Calculated properties

formula & space group & method & volume [Å³ per atom] \\
\hline
ReMoSe4 & Cmm2 & SCAN+rVV10 & 20.8 \\